When the band of the bend of CH bonded to two C and Ru (mixed with the C-C stretch of CH bonded to two C and Ru; umbrella of CH3 bonded to C; the highest in wavenumber of 5 such; 2 modes per cell) at the reacting site after the step O-H* + Ru(EtCp)(dmpd) → O-Ru(EtCp)* + Hdmpd (dmpd = 2,4-dimethylpentadienyl) on α-cristobalite SiO2(101) surface with 4.9 single silanol groups per nm² (cell area 1.6 nm²) is calculated with rev-vdW-DF2 (remark: such values missed their lab check in r2SCAN+rVV10; the product may have lower forms), the intensity-weighted mean harmonic frequency is 1367 1/cm. When the band of the twist of GeH2 bonded to Ge and Si (one mode per cell) at the reacting site after the step Ge2H6(g) → Ge2H5* + H* (at neighbouring atoms of two dimers in one row (bare Si and bare Si)) on silicon (001) (clean, 2x1 reconstruction) (cell area 2.4 nm²) is calculated with r2SCAN+rVV10 (remark: the product may have lower forms), the wave number (harmonic) is 610 1/cm and the harmonic wavenumber after deuteration (H → D) is 441 1/cm. When the band of the Si-H stretch of SiH bonded to two C and Si (2 modes per cell) at the reacting site before the step CH3(g) + H* → CH4(g) (at a surface Si atom) on H-covered 3C-SiC(001)-2×1 (cell area 1.5 nm²) is calculated with rev-vdW-DF2, the intensity-weighted mean harmonic frequency is 2123 1/cm. When the band of the torsion of CH3 bonded to Si (3 modes per cell) at the reacting site after the step O-H* + SiMe2(NMe2)2 → O-SiMe2(NMe2)* + HNMe2 on (0001)-oriented α-Al2O3 with a hydroxylated surface (15.3 bridging OH sites/nm²) (cell area 1.4 nm²) is calculated with rev-vdW-DF2 (remark: such values missed their lab check in r2SCAN+rVV10; the product may have lower forms; less sure, as it couples to atoms that were held), the intensity-weighted mean harmonic frequency is 335 1/cm. We ran r2SCAN on N on O's site next to interstitial H in monoclinic HfO2 (P21/c) (charge +2, at a 3-fold site of O, C1 symmetry, local vibrational mode: the 2nd highest of 3, a bend or wag of H across its bond to N) and found that its wave number within the harmonic approximation is 1459 1/cm, its harmonic LVM frequency ω after D-for-H substitution at the defect is 1075 1/cm, its harmonic vibrational frequency with the defect's ¹⁴N replaced by ¹⁵N is 1457 1/cm and its harmonic vibrational frequency with ¹⁸O substituted for ¹⁶O at an O site 1.49 Å from the defect N atom is 1457 1/cm. We ran rev-vdW-DF2 on the band of the symmetric C-H stretch of CH2 bonded to C and N (2 modes per cell) at the reacting site after the step O-H* + Hf(NEtMe)4 → O-Hf(NEtMe)3* + HNEtMe on Ge(100)-(2×1) surface made up of H–Ge–Ge–OH dimers with all OH groups on one side of the row (cell area 1.3 nm²) (remark: the product may have lower forms) and found that its intensity-weighted mean harmonic frequency is 2837 1/cm. We ran PBEsol on the band of the antisymmetric Si-N stretch of N bonded to Hf and two Si (3 modes per cell) at the reacting site after the step HfCl4 → HfCl3* + Cl* on bare β-Si3N4(0001) (1.5 nm² cell) (remark: such values missed their lab check in r2SCAN+rVV10; the product may have lower forms) and found that its intensity-weighted mean harmonic frequency is 939 1/cm. We ran PBEsol at r2SCAN's lattice on the nitrogen self-interstitial (N_i) in GaN (gallium nitride) (charge +2, C1 but nearly Cs symmetry, local vibrational mode: the 3rd highest of 3, an asymmetric Ga-N-Ga stretch, in a phonon gap) (remark: its lab check passed, but had no case like this) and found that its wave number within the harmonic approximation is 399 1/cm. We ran HSE06 at r2SCAN's lattice on a defect pair of hydrogen at an interstitial site and a substitutional carbon impurity at the oxygen site (H_i–C_O) in HfZrO4 (HZO) (Pc) (polar orthorhombic phase, Hf and Zr in alternate (001) planes, charge +3, at a 3-fold site of O, C1 symmetry, local vibrational mode: the 3rd highest of 5, a bend or wag of H across its bond to C) (remark: the structure may be metastable in r2SCAN) and found that its wave number within the harmonic approximation is 1203 1/cm. We ran RPBE on C on S's site next to a vacancy of S in 2H-MoS2 (P63/mmc) (2H polytype, at the measured lattice, charge -2, C3v symmetry, local vibrational mode: the 2nd highest of 2) and found that its wave number within the harmonic approximation is 518 1/cm. When P on Si's site next to interstitial H in Si2N2O (Cmc21) (charge 0, C1 symmetry, local vibrational mode: the 3rd highest of 4, a bend or wag of H across its bond to P) is calculated with RPBE at r2SCAN's lattice (remark: may lie within the host's longitudinal optical band), the wave number within the harmonic approximation is 1239 1/cm. When a substitutional nitrogen impurity at the oxygen site (N_O) in bixbyite indium oxide (charge +2, C1 symmetry, local vibrational mode: the only one, mainly a stretch of O-N) is calculated with HSE06 at r2SCAN's lattice (remark: its lab check passed, but had no case like this), the wave number within the harmonic approximation is 1063 1/cm. We ran ωB97X-D3(BJ) on gaseous TaI3 (name: tantalum triiodide) (remark: a ground state's spin is unsure) and found that its harmonic vibrational frequency of mode 1 of 6 (ascending order) is 18 1/cm, its harmonic vibrational frequency of mode 2 of 6 (ascending order) is 38 1/cm, its harmonic vibrational frequency of mode 3 of 6 (ascending order) is 46 1/cm, its harmonic vibrational frequency of mode 4 of 6 (ascending order) is 181 1/cm, its harmonic vibrational frequency of mode 5 of 6 (ascending order) is 217 1/cm and its harmonic vibrational frequency of mode 6 of 6 (ascending order) is 254 1/cm. We ran rev-vdW-DF2 on the band of the bend of SiH bonded to two Ge and Si (2 modes per cell) at the reacting site after the step GeH4(g) → GeH3* + H* (at the two atoms of one dimer (bare Si and bare Si)) on clean Si0.5Ge0.5(001)-2×1 (cell area 2.5 nm²) (remark: the product may have lower forms) and found that its intensity-weighted mean harmonic frequency is 579 1/cm. We ran RPBE at r2SCAN's lattice on B on Al's site next to interstitial H in wurtzite AlN (P63mc) (charge -1, Cs symmetry, local vibrational mode: the highest of 5, mainly a stretch of B-H) and found that its wave number within the harmonic approximation is 2354 1/cm. When the band of the S-H stretch of SH2 bonded to Zn (the 3rd highest in wavenumber of 6 such; one mode per cell) on zinc-blende ZnS(110), with one H2S for each top Zn, a third of them split into SH and H (1.2 nm² cell) is calculated with r2SCAN+rVV10, the wave number (harmonic) is 2343 1/cm, the anharmonic wavenumber ν̃_anh (Morse approximation) is 2176 1/cm and the harmonic wavenumber after deuteration (H → D) is 1685 1/cm.